Calculated properties

r2SCAN+U gives a neutral Sr vacancy in SrMn7O12 (space group Im-3) (Sr-rich) a unrelaxed formation energy of 8.07 eV and a change of net moment of -2 μB.

r2SCAN meta-GGA predicts that a neutral missing N atom in orthorhombic MnSiN$_{2}$ (space group Pna2$_{1}$, no. 33) (4a position, fractional coordinates 0.05, 0.59, 0.34, nitrogen-rich environment) has a unrelaxed formation energy of 5.18 eV and a change of net moment of 1 μB.

r2SCAN+rVV10 predicts that a neutral missing Se atom in hexagonal InMo$_{3}$Se$_{3}$ (space group P6$_{3}$/m, no. 176) (Se-rich) (remark: ends as In on Se's site beside a vacancy of In) has a unrelaxed formation energy of 3.42 eV.

r2SCAN meta-GGA predicts that a neutral missing Al atom in cubic ordered In$_{0.25}$Al$_{0.75}$P (space group P$\bar{4}$3m, no. 215) (Al-rich) has a unrelaxed formation energy of 5.52 eV and a change of net moment of 3 μB.

r2SCAN+rVV10 predicts that a neutral missing Se atom in BaNiO3-type BaZrSe$_{3}$ (Se-rich) (remark: Another defect let the crystal relax to a form that is 21 meV per atom lower, so the crystal is unstable at 0 K, and these numbers are for the undistorted form) has a unrelaxed formation energy of 2.89 eV.

r2SCAN+rVV10 gives a neutral Te vacancy in Ag2GaAlTe4 (space group I-4) (Te-rich) a unrelaxed formation energy of 3.76 eV and a change of net moment of 0.0 μB.

r2SCAN meta-GGA gives a neutral missing Co atom in hexagonal CoRu$_{3}$ (space group P$\bar{6}$m2, no. 187) (Co-rich) a unrelaxed formation energy of 2.02 eV and a change of net moment of -1 μB.

r2SCAN meta-GGA predicts that a neutral Al vacancy in Heusler Pd2ZrAl (space group Fm-3m) (Al-rich) has a unrelaxed formation energy of 2.65 eV and a change of net moment of 0.0 μB.